| crystal | system | theory | remark | energy of the pre-reaction complex relative to the gas-phase molecule and the bare glass [eV] |
|---|---|---|---|---|
| amorphous SiBCN with 8 at.% H (Si28B24N54C8H10 model) | reaction B-N + HF → B-F + H-N of one molecule with one B-N bond, one typical bond, r(B–N) = 1.46 Å, CN(attacked B) = 3 N, CN(leaving N) = 1 B + 2 Si, θ at N = 81°, 83° relative to the bond | PBE0-D3(BJ) on r²SCAN+rVV10 geometries | not checked against measurements; the glass is a bond-switching model; this glass's gap and easiest reactions may be those of defects | 0.90 |
| hydrogenated amorphous silicon carbon nitride (SiCN:H) with 39 at.% H (model composition Si36N22C28H54) | reaction Si-CH3 + H2 → Si-H + CH4 of one molecule with one Si-CH3 bond, scission of a representative 1.87 Å bond, with 2 N and 2 C around the attacked silicon and 3 H and 1 Si around the leaving carbon, whose other bonds lie 107°, 111° and 115° from it | r²SCAN on r²SCAN+rVV10 geometries | not checked against measurements; the glass is a bond-switching model | 0.00 |
| a-SiO2 (normal density, bond-switching model) | reaction Si-O + H2O → Si-OH + H-O of one molecule with one Si-O bond, attack on Si bonded to 4 O, cleaving one typical 1.61 Å bond to O that bridges 2 Si at 166° | r²SCAN on r²SCAN+rVV10 geometries | not checked against measurements; the glass is a bond-switching model | -0.23 |
| amorphous SiO2 with one OH group to six Si (modelled as Si36O75H6) | reaction Si-OH + NH3 → Si-NH2 + H2O of one molecule with one Si-OH bond, at one 1.62 Å bond picked for a low product, with the attacked Si bonded to 4 O, and the leaving O to 1 H and 1 Si at an angle of 114° to the bond | r²SCAN+rVV10 | not checked against measurements; the glass is a bond-switching model; other bonds change too | -0.55 |
| FSG (SiOF) with 7 at.% F (modeled as Si36F8O68) | reaction Si-F + NH3 → Si-NH2 + HF of one molecule with one Si-F bond, at one 1.58 Å bond picked for a low transition state, with the attacked Si bonded to F at 1.58, O at 1.60, O at 1.61 and O at 1.62 Å, and the leaving F to Si at 1.58 Å, the 1st of 2 such | r²SCAN+rVV10 | not checked against measurements; the glass is a bond-switching model | -0.23 |
| non-crystalline AlN | reaction Al-N + NH3 → Al-NH2 + H-N of one molecule with one Al-N bond, at one 1.86 Å bond picked for a low product, with the attacked Al bonded to 4 N, and the leaving N to 4 Al at angles of 94°, 101° and 139° to the bond | PBE0-D3(BJ) on r²SCAN+rVV10 geometries | not checked against measurements; a learned potential made the glass; other bonds change too; the search is unsure in glasses with a metal; includes a lasting rearrangement of the glass | 0.28 |
| amorphous carbon-doped silicon oxide (SiCOH) with a methyl/Si molar ratio of one third (represented by Si30C10O55H30) | reaction Si-CH3 + HCl → Si-Cl + CH4 of one molecule with one Si-CH3 bond, scission of a representative 1.84 Å bond, with 3 O and 1 C around the attacked silicon and 3 H and 1 Si around the leaving carbon, whose other bonds lie 107°, 113° and 114° from it | rev-vdW-DF2 on r²SCAN+rVV10 geometries | not checked against measurements; the glass is a bond-switching model | -0.40 |
| Si27C18O45H54 model of porous organosilicate glass (SiCOH) with two methyls for every three silicon atoms | reaction Si-O + HF → Si-F + H-O of one molecule with one Si-O bond, site selected as typical, Si–O distance 1.62 Å, first shell of 3 O and 1 C for the attacked Si and 2 Si for the leaving O, Si–O–Si = 139° | rev-vdW-DF2 on r²SCAN+rVV10 geometries | not checked against measurements; the glass is a bond-switching model | -0.46 |